First-principles data

compound, case, theory, remark, lower bound on log₁₀(r_TiN(100)/r_SiO2) at 150 °C, lower bound on log₁₀(r_TiN(100)/r_SiO2) at 250 °C, lower bound on log₁₀(r_TiN(100)/r_SiO2) at 350 °C, "upper estimate of the log10 relative uptake rate, TiN (100) versus SiO2, at 150 °C", "upper estimate of the log10 relative uptake rate, TiN (100) versus SiO2, at 250 °C", "upper estimate of the log10 relative uptake rate, TiN (100) versus SiO2, at 350 °C"
clean TiN(100) vs. a-SiO2 with 4.1 OH/nm², "initial uptake of methoxo(methyl)bis(methylcyclopentadienyl)hafnium with no inhibitor, 10 Pa precursor partial pressure", transition-state theory on r2SCAN+rVV10 (no better than guessing on published processes), "this method missed its lab check on sticking probabilities; first steps on ideal surfaces, not a film's selectivity; one patch of a glass that a learned potential made; the limits are for a further step that takes 1 s or no time; the reference surface relaxed to a lower form; the slab has a lower form; this approach missed its lab check on selectivity; uptake on TiN(100) may be too high", -1.7, -4.6, -6.1, -0.1, -0.5, -0.5